{"compound": "Zr3TiSb2As2", "space_group": "No. 156", "system": "neutral titanium antisite on the arsenic site (next to 3 Ti and 3 Zr), supercell of 32 atoms", "method": "DFT-r2SCAN", "DOS near E_F (about ±0.4 eV) [states/eV per atom]": 0.546}
{"compound": "gupeiite (Fe3Si)", "method": "DFT-PBEsol", "bulk modulus B [GPa]": 227}